Calculations on tetragonal Si$_3$C (P$\bar{4}$m2) with r2SCAN+rVV10 yield a K$_0$ of 133 GPa.